DFT results

| compound | symmetry | functional | volume [Å³/atom] |
|---|---|---|---|
| monoclinic NiB₃₆N₃₆ | C2/m | r2SCAN+rVV10 | 9 |
| KTaB2O6 | Pmn21 | r2SCAN meta-GGA | 13 |
| trigonal Ta₄Zn₂C₃ | P3̄m1 | r2SCAN meta-GGA | 13 |
| rhombohedral Pt₃In₂P₂ | R3̄m | r2SCAN+rVV10 | 18 |
| triclinic RhTi₃V₄S₁₄ | P1 | r2SCAN meta-GGA | 19 |
| monoclinic La₂OTe₂ | C2/m | r2SCAN meta-GGA | 30 |
| Li3NiFeSc3O8 | C2 | r2SCAN+U | 10 |
| Rb3MgRh3Sn3O14 | P1 | r2SCAN meta-GGA | 16 |
| monoclinic SrB₂Se₄ | P2₁/c | r2SCAN meta-GGA | 22 |
| trigonal La₃Ga₂Se₇ | P3 | r2SCAN+rVV10 | 26 |
| tetragonal NaGdZn₆Ni₈(CN)₃₂ | I4̄ | r2SCAN meta-GGA | 19 |
| trigonal ordered Cd₀.₅Zn₀.₅Se₀.₅S₀.₅ | P3m1 | r2SCAN meta-GGA | 24 |